{"compound": "In3Al2As3Sb2", "space_group": "Imm2, #44", "method": "hybrid DFT (HSE06)", "calculated direct band gap [eV]": 0.825, "median energy of optical transitions [eV]": 4.185}
{"compound": "SrCaFeGeO6", "space_group": "P4/nmm, #129", "method": "PET-OMat-S (machine-learned potential)", "speed of sound (shear waves, polycrystal) [km s⁻¹]": 4.271, "Debye temperature from elastic wave velocities [K]": 623.2}
{"compound": "D0a MoNi3", "system": "+2.4% biaxial strain in the (010) plane, other dimensions held", "method": "EAM (force field)", "remark": "doubtful: it relaxed to a cell whose proportions differ from the given one's by over 8%", "E_strain [meV/atom]": 13.29, "direction-averaged in-plane stress σip (positive for tension) [GPa]": 7.122}
{"compound": "Sn3Ge7Si2", "space_group": "Cm, #8", "system": "-2% biaxial strain in the (010) plane", "method": "DFT (PBEsol)", "DOS within ~0.4 eV of EF [states/eV per atom]": 0.122, "E_strain [meV/atom]": 8.805, "direction-averaged in-plane stress σip (positive for tension) [GPa]": -2.721}